Simulation summary

Calculations on the recoil ejection of S from the surface of initially clean Mo(100) with 10.1 S atoms added per nm² (kick along the outward normal to the S atom, which has 4 S-Mo bonds to the surface and is outermost, 0.79 nm² cell at 0 K, one trajectory after a recoil of 5.7 eV) with r2SCAN molecular dynamics yield a kinetic energy of the S along the normal (at 9.22 fs) of 4.71 eV, a kinetic energy of the S along the normal (at 20.33 fs) of 2.93 eV, a kinetic energy of the S along the normal (at 35.26 fs) of 1.38 eV, a kinetic energy of the S along the normal (at 52.57 fs) of 0.84 eV, a kinetic energy of the S along the normal (at 77.73 fs) of 0.51 eV and a kinetic energy of the S along the normal (at 111.7 fs) of 0.35 eV.